Q: What does PBEsol give for In on the Mg site (In$_\text{Mg}$) in tetragonal AgMg$_2$ in I4/mmm, tetragonal (1-in-18 replacement) (remark: doubtful)?
A: The ΔE$_{sub}$ is 0.10 eV.

Q: What does r2SCAN+D3(BJ) give for As substituting for C (next to 3 Si) in GeSiC2 in P3m1 (1 in 18) (remark: doubtful: it includes the strain energy of another functional's geometry)?
A: The ΔE$_{sub}$ is 2.01 eV.